Simulation summary

- monoclinic BaTiGe₂O₇ in C2, no. 5, absolute temperature 300 K: r2SCAN meta-GGA lattice thermal conductivity 3.2 W/(m K), isotopically pure lattice thermal conductivity 3.2 W/(m K), lattice thermal conductivity in 100 nm grains 2.7 W/(m K), lattice thermal diffusivity 1.4 mm²/s, isochoric heat capacity 2.32 MJ/(m³ K), heat capacity weighted anharmonic linewidth percent of frequency 2.5